[optPBE-vdW] rock-salt ZnO (space group #225), vanadium-for-Zn substitution, doped with 3.7% vanadium (remark: doubtful: the moment doesn't fit the electron count, so bands are partly filled on this k-mesh): total spin moment m_s of the cell = 2.335 μB, largest atomic spin magnetic moment = 2.131 μB
[DFT-PBEsol] lithium indium aluminum selenide Li2InAlSe4 (space group #121), Pb_In defect, sublattice concentration 1/4 (remark: doubtful): total spin moment m_s of the cell = 0.101 μB, largest atomic spin magnetic moment = 0.014 μB
[DFT-PBEsol] pyrochlore Ca2Sb2O7, Ca_Sb^{×} defect, periodic cell with 44 atoms: total spin moment m_s of the cell = 3 μB, largest atomic spin magnetic moment = 0.485 μB
[r²SCAN+SOC] strontium titanium oxide SrTiO3 (space group #167), V_Ti^{×} defect, periodic cell with 40 atoms (remark: doubtful: the moment doesn't fit the electron count, so bands are partly filled on this k-mesh): total spin moment m_s of the cell = 3.342 μB, largest atomic spin magnetic moment = 0.405 μB, magnitude of the largest atomic orbital magnetic moment = 0.003 μB
[DFT-PBEsol] Mg3ZnSi2O8 (space group #166), N_O defect (3-fold site), sublattice concentration 1/16: total spin moment m_s of the cell = 1 μB, largest atomic spin magnetic moment = 0.493 μB
[SCAN] beta-TeO3, Ge_Te defect, sublattice concentration 1/8: total spin moment m_s of the cell = 2 μB, largest atomic spin magnetic moment = 0.255 μB
[DFT-PBEsol] Cd8SeTe7 (space group #156), Cl_Se defect, sublattice concentration 1/4 (remark: doubtful: the moment doesn't fit the electron count, so bands are partly filled on this k-mesh): total spin moment m_s of the cell = 0.556 μB, largest atomic spin magnetic moment = 0.036 μB
[DFT (r2SCAN)] SiO2 (space group #19), Fe_Si defect (site 2 of 2), sublattice concentration 1/8: total spin moment m_s of the cell = 4 μB, largest atomic spin magnetic moment = 3.093 μB